At the PET-MAD-S 1.6 (machine-learned potential) level, trigonal RaMgPH (#156) shows an energy of formation of -0.8 eV/atom.
At the BLYP level, orthorhombic RuCo7 (#47) (remark: doubtful: it includes the strain energy of another functional's geometry) shows an energy of formation of 0.1 eV/atom.